Calculated properties

Within rev-vdW-DF2, LaPdNi₄ (Cmmm) is found to have a density of electronic states g(E) within roughly 0.2 eV on either side of the Fermi level of 1.134 states/eV per atom, a spin polarisation of the electronic states near the Fermi level of -26.71 % and a largest atomic spin magnetic moment of 0.294 Bohr magnetons.
Na₂TiCrS₄ (P2/m) was studied in optB86b-vdW, where its density of electronic states g(E) within roughly 0.2 eV on either side of the Fermi level equals 0.450 states/eV per atom, its spin polarisation of the electronic states near the Fermi level equals 74.97 % and its largest atomic spin magnetic moment equals 3.080 Bohr magnetons.
Within DFT (LDA), W3Si4 (I4/mmm) is found to have a density of electronic states g(E) within roughly 0.2 eV on either side of the Fermi level of 0.169 states/eV per atom.
TiTaCu₂Ge₄ (P4mm) was studied in AM05, where its density of electronic states g(E) within roughly 0.2 eV on either side of the Fermi level equals 0.205 states/eV per atom.
Ta₂W₂Mo (C2/m) was studied in DFT (LDA), where its density of electronic states g(E) within roughly 0.2 eV on either side of the Fermi level equals 0.470 states/eV per atom.
Ta₂Mn₃Si (R3̄m) was studied in DFT-PBEsol, where its density of electronic states g(E) within roughly 0.2 eV on either side of the Fermi level equals 0.958 states/eV per atom, its spin polarisation of the electronic states near the Fermi level equals 51.40 %, its modulus of rigidity (Hill average) equals 121.7 GPa, its VRH-averaged elastic modulus E equals 314.6 GPa, its single-crystal elastic constant C11 equals 407.3 GPa and its single-crystal elastic constant C12 equals 192.3 GPa.
TiGe (Pnma) was studied in DFT-PBEsol, where its density of electronic states g(E) within roughly 0.2 eV on either side of the Fermi level equals 0.300 states/eV per atom.
Within optB88-vdW, CaIrPtO6 (P312) is found to have a density of electronic states g(E) within roughly 0.2 eV on either side of the Fermi level of 0.265 states/eV per atom, a spin polarisation of the electronic states near the Fermi level of -7.48 % and a largest atomic spin magnetic moment of 1.252 Bohr magnetons.
V₅RhAl₂ (P4̄m2) was studied in DFT-HSE06, where its density of electronic states g(E) within roughly 0.2 eV on either side of the Fermi level equals 0.257 states/eV per atom.
AgNi₂Cu₃ (P6/mmm) was studied in DFT-PBEsol, where its density of electronic states g(E) within roughly 0.2 eV on either side of the Fermi level equals 0.656 states/eV per atom, its modulus of rigidity (Hill average) equals 66.89 GPa, its VRH-averaged elastic modulus E equals 175.4 GPa, its single-crystal elastic constant C11 equals 253.2 GPa, its single-crystal elastic constant C12 equals 116.2 GPa and its single-crystal elastic constant C13 equals 90.61 GPa.
SnPt₂Se₆ (P3̄m1) (+1% (0001) biaxial strain) was studied in rVV10, where its density of electronic states g(E) within roughly 0.2 eV on either side of the Fermi level equals 0.201 states/eV per atom, its ΔE vs. the undeformed cell equals 1.951 meV atom⁻¹ and its average in-plane normal stress (+ tensile, − compressive) equals 1.288 GPa.
B2 FeSi (+1% (110) biaxial strain) was studied in DFT-PBEsol (remark: doubtful: the average over energy may be far from the value at the Fermi level itself, and can even change the other way), where its density of electronic states g(E) within roughly 0.2 eV on either side of the Fermi level equals 0.352 states/eV per atom.